Calculated properties

## FeCoGe₂ [P2₁, #4]
r2SCAN results
largest atomic moment: 1.95 μB
magnetisation: 0.00 T
size of the spin polarisation at Fermi level: 0.00 %
lead of parallel spins over the best other order: -27 meV per magnetic atom

## HfMn$_3$ [P3m1]
r2SCAN results
largest atomic moment: 3.97 μB
magnetisation: 0.00 T
size of the spin polarisation at Fermi level: 0.00 %
lead of parallel spins over the best other order: -219 meV per magnetic atom

## NaGd4S5 [I4/m]
r2SCAN results
largest atomic moment: 7.02 μB
magnetisation: 0.00 T
size of the spin polarisation at Fermi level: 0.00 %
lead of parallel spins over the best other order: -35 meV per magnetic atom

## CaScSb [I4/mmm]
r2SCAN results
remark: the magnetic order is undecided
largest atomic moment: 0.50 μB
magnetisation: 0.11 T
size of the spin polarisation at Fermi level: 51 %
lead of parallel spins over the best other order: 1 meV per magnetic atom

## LiFeBO3 [C2/c]
r2SCAN+U results
largest atomic moment: 3.26 μB
magnetisation: 0.00 T
lead of parallel spins over the best other order: -9.3 meV per magnetic atom

## GdFeSb$_3$ [Pbcm]
r2SCAN results
largest atomic moment: 7.13 μB
magnetisation: 0.00 T
size of the spin polarisation at Fermi level: 0.00 %
lead of parallel spins over the best other order: -43 meV per magnetic atom

## MgMnF$_5$ [C2/c]
r2SCAN+U results
largest atomic moment: 3.26 μB
magnetisation: 0.00 T
lead of parallel spins over the best other order: -1 meV per magnetic atom

## FeCo$_3$Ga$_4$ [Im$\bar{3}$m]
r2SCAN results
largest atomic moment: 1.91 μB
magnetisation: 0.13 T
size of the spin polarisation at Fermi level: 42 %